Calculated properties

Compound, Symmetry, System, Functional, Remark, Result, experiment
intralayer B interstitial in free-standing monolayer InSe, -, -, r²SCAN+rVV10 + SOC, the same atoms are lower as another defect; such values missed their lab check, transition level above valence band (+1/0) 1.08 eV; transition level below conduction band (+1/0) 0.97 eV; transition level relative to the vacuum level (+1/0) -5.16 eV; transition level above valence band (0/-1) 1.58 eV; transition level below conduction band (0/-1) 0.46 eV; transition level relative to the vacuum level (0/-1) -4.66 eV, -
hafnon (hafnium silicate), -, interstitial platinum atom (Ptᵢ), G0W0@r²SCAN + r²SCAN relaxation energies, "a lower state may be missing; spin-orbit coupling matters here, and is left out; less sure for a partly filled d or f shell; an unsure finite-size correction; a charge may not be stable; the host's gap may be too narrow; not converged with the cell's size; not checked against measurements", transition level above valence band (+4/+3) 1.55 eV; transition level above valence band (+3/+2) 1.74 eV, -
1T-hafnium disulfide, -, substitutional copper impurity at the hafnium site (Cu_Hf), HSE06 hybrid DFT, less sure for a partly filled d or f shell; a lower state may be missing; this method missed its lab check, transition level above valence band (-1/-2) 0.80 eV; transition level below conduction band (-1/-2) 1.06 eV, -
free-standing 2H-WS₂ monolayer with Lu at the W site, -, -, dielectric-dependent range-separated hybrid r²SCAN, such values missed their lab check, transition level above valence band (+1/0) 0.27 eV; transition level below conduction band (+1/0) 2.66 eV; transition level relative to the vacuum level (+1/0) -6.16 eV; transition level above valence band (0/-1) 1.28 eV; transition level below conduction band (0/-1) 1.65 eV; transition level relative to the vacuum level (0/-1) -5.15 eV, -
hexagonal lanthana, -, "vacancy–zirconium defect pair (V_La–Zr_La), in its lowest form at each charge", HSE06 hybrid DFT, not checked against measurements, transition level above valence band (-2/-3) 5.08 eV, -
CuAu-type In₀.₅Ga₀.₅As, -, "substitutional palladium impurity at the gallium site (Pd_Ga), an ordered alloy, in its lowest form at each charge", r2SCAN meta-GGA, the spin is unsure; one charge would lose its carrier to a band; not checked against measurements, transition level above valence band (+1/0) -0.03 eV; pressure coefficient of the transition level's height above the valence band (+1/0) -5 meV/GPa; pressure coefficient of the transition level's depth below the conduction band (+1/0) 101 meV/GPa, -
α-aluminum oxide, -, "zinc–germanium defect pair (Zn_Al–Ge_Al), in its lowest form at each charge", r2SCAN meta-GGA, its two charges lie on unlike sites or axes; not checked against measurements, transition level above valence band (+1/0) 0.19 eV; pressure coefficient of the transition level's height above the valence band (+1/0) 2 meV/GPa; pressure coefficient of the transition level's depth below the conduction band (+1/0) 48 meV/GPa, -
ordered ZnSe₀.₂₅S₀.₇₅, "P4̄3m, #215", "substitutional carbon impurity at the selenium site (C_Se), an ordered alloy", DD-RSH-CAM, -, transition level above valence band (-1/-2) 2.34 eV; transition level below conduction band (-1/-2) 1.37 eV, -
β-silicon nitride, "P6₃/m, #176", "vacancy–carbon defect pair (V_N–C_Si), on the N site with 3 Si neighbours at a mean 1.73 Å, net spin 0 μB at charge +1 and 1 μB at charge 0", HISS, this method missed its lab check, transition level above valence band (+1/0) 3.53 eV; transition level below conduction band (+1/0) 3.09 eV, -
adjacent in-plane (C_Se)2 pair in free-standing monolayer 2H-WSe₂, -, -, dielectric-dependent range-separated hybrid r²SCAN, such values missed their lab check, transition level above valence band (0/-1) 1.42 eV; transition level below conduction band (0/-1) 1.15 eV; transition level relative to the vacuum level (0/-1) -4.34 eV, -
bixbyite yttria, -, "yttrium vacancy (V_Y), on the Y site with 6 O neighbours at a mean 2.28 Å, net spin 0 μB at charge -1 and 1 μB at charge -2, in a metastable form at charge -2", HSE06 hybrid DFT, one charge is never the lowest (negative U), transition level above valence band (-1/-2) 1.92 eV; transition level below conduction band (-1/-2) 3.74 eV, -
cristobalite-like germanium diselenide, "I4̄2d, #122", substitutional scandium impurity at the germanium site (Sc_Ge), DD-RSH-CAM, less sure for a partly filled d or f shell; this method missed its lab check, transition level above valence band (+1/-1) 0.71 eV; transition level below conduction band (+1/-1) 2.14 eV, -
alpha-gallium(III) oxide, "R3̄c, #167", substitutional iridium impurity at the gallium site (Ir_Ga), HSE06 hybrid DFT, "spin-orbit coupling matters here, and is left out; less sure for a partly filled d or f shell; the host's gap may be too narrow", transition level above valence band (+3/+2) 0.80 eV; transition level below conduction band (+3/+2) 3.84 eV; transition level above valence band (+2/+1) 1.43 eV; transition level below conduction band (+2/+1) 3.21 eV; transition level above valence band (+1/0) 2.40 eV; transition level below conduction band (+1/0) 2.24 eV, "Ga2O3 (C2/m): defect level below the conduction band = 2.25 eV (single crystal, for Ir, deep donor, Ir3+/Ir4+, Ga(II) site, optical threshold, photoinduced IR absorption)"
vanadium on W's site in free-standing monolayer WSi2N4, -, -, r²SCAN+rVV10, such values missed their lab check, transition level above valence band (0/-1) 0.52 eV; transition level below conduction band (0/-1) 1.72 eV; transition level relative to the vacuum level (0/-1) -4.70 eV, -
4H-silicon carbide, -, "scandium–oxygen defect pair (Sc_Si–O_C), on the hexagonal site of C and the quasi-cubic site of Si, net spin 0 μB at charge +1 and 1 μB at charge 0", DD-r²SCAN, -, transition level above valence band (+1/0) 2.57 eV; transition level below conduction band (+1/0) 0.93 eV, -
wurtzite beryllium oxide, -, "substitutional boron impurity at the beryllium site (B_Be), net spin 0 μB at charge -3 and 1 μB at charge -4, in a metastable form at charge -4", HSE06 hybrid DFT, the same atoms are lower as another defect; an unsure charge correction, transition level above valence band (-3/-4) 9.22 eV; transition level below conduction band (-3/-4) 0.34 eV, -
wurtzite aluminum nitride, "P6₃mc, #186", "substitutional phosphorus impurity at the nitrogen site (P_N), net spin 0 μB at charge +2 and 1 μB at charge +1, in a metastable form at charge +2", DD-r²SCAN, -, transition level above valence band (+2/+1) 0.89 eV; transition level below conduction band (+2/+1) 5.76 eV, -
Si2N2O, Cmc21, "Fe on Si's site, net spin 4 μB at charge 0 and 5 μB at charge -1", DD-r²SCAN, -, transition level above valence band (0/-1) 1.74 eV; transition level below conduction band (0/-1) 6.31 eV, -
PbZrO3, Pbam, interstitial Au, HSE06 hybrid DFT, "a lower state may be missing; spin-orbit coupling matters here, and is left out; the carriers may be the host's own; less sure for a partly filled d or f shell; the host's gap is unsure; this method missed its lab check", transition level above valence band (+3/+1) 1.21 eV; transition level below conduction band (+3/+1) 2.72 eV; transition level above valence band (+1/-1) 2.83 eV; transition level below conduction band (+1/-1) 1.09 eV, -
BN (boron nitride), "F4̄3m, #216", substitutional gold impurity at the boron site (Au_B), r²SCAN with HSE06 band edges, "spin-orbit coupling matters here, and is left out; less sure for a partly filled d or f shell; the host's gap may be too narrow", transition level above valence band (+1/0) 1.89 eV; transition level below conduction band (+1/0) 3.90 eV; transition level above valence band (0/-1) 2.96 eV; transition level below conduction band (0/-1) 2.83 eV, -
ordered Mg₀.₇₅Cd₀.₂₅Te, "P4̄3m, #215", "substitutional scandium impurity at the magnesium site (Sc_Mg), an ordered alloy", DD-RSH-CAM, "spin-orbit coupling matters here, and is left out; less sure for a partly filled d or f shell; this method missed its lab check", transition level above valence band (+1/0) 2.44 eV; transition level below conduction band (+1/0) 0.92 eV, -
ordered Ga₀.₇₅Al₀.₂₅P, "P4̄3m, #215", "interstitial sodium atom (Naᵢ), an ordered alloy", HSE06 + a hydrogenic model with r²SCAN's band mass, a lower state may be missing; this method missed its lab check, transition level above valence band (+1/0) 2.25 eV; transition level below conduction band (+1/0) 0.04 eV, -
B4C, Cm, interstitial Mn, HSE06 hybrid DFT, a lower state may be missing; less sure for a partly filled d or f shell; the host's gap may be too narrow; this method missed its lab check, transition level above valence band (+2/+1) 1.27 eV; transition level below conduction band (+2/+1) 2.53 eV; transition level above valence band (+1/0) 1.97 eV; transition level below conduction band (+1/0) 1.83 eV; transition level above valence band (0/-1) 2.88 eV; transition level below conduction band (0/-1) 0.92 eV, -
α-quartz silica, -, "interstitial boron atom (Bᵢ), net spin 1 μB at charge 0 and 0 μB at charge -1, in a metastable form at charge -1", HSE06 hybrid DFT, one charge is never the lowest (negative U), transition level above valence band (0/-1) 5.91 eV; transition level below conduction band (0/-1) 1.91 eV, -